According to DFT (PBEsol), Pt4 Ti1 Zr3 (P1, #1) has a total magnetic moment per atom of 0.0 μB/atom.

According to r2SCAN meta-GGA, Pt1 Y1 (Cmcm, #63) has a total magnetic moment per atom of 0.0 μB/atom.

At the DFT (PBEsol) level, C3 Mg1 Mo2 (P6$_{3}$/mmc, #194) shows a total magnetic moment per atom of 0.0 μB/atom.

At the HSE06 hybrid DFT level, Cs2 Hf1 Li1 Na1 O4 (P$\bar{1}$, #2) shows a total magnetic moment per atom of 0.0 μB/atom.

At the HSE06 hybrid DFT level, Ge8 Sr1 (P$\bar{3}$m1, #164) shows a total magnetic moment per atom of 0.0 μB/atom.

According to r2SCAN meta-GGA, Li3In3Ge2 (P63/mcm) has a total magnetic moment per atom of 0.0 μB/atom.

According to vdW-DF-cx, Br2 O1 Ru1 (Immm, #71) has a total magnetic moment per atom of 0.0 μB/atom.

According to r2SCAN+rVV10, Cu2 I3 Rb1 (Cmcm, #63) has a total magnetic moment per atom of 0.0 μB/atom.

At the r2SCAN meta-GGA level, O4 Sn1 W1 (I4$_{1}$/a, #88) shows a total magnetic moment per atom of 0.0 μB/atom.

According to HSE06 hybrid DFT, C9 Ge1 Si8 (I$\bar{4}$m2, #119) has a total magnetic moment per atom of 0.0 μB/atom.

At the r2SCAN+rVV10 level, Cd4 Li2 Mg1 Si1 Te8 (I$\bar{4}$m2, #119) shows a total magnetic moment per atom of 0.0 μB/atom.

According to r2SCAN+rVV10, As5 S3 Th4 (P4mm, #99) has a total magnetic moment per atom of 0.0 μB/atom.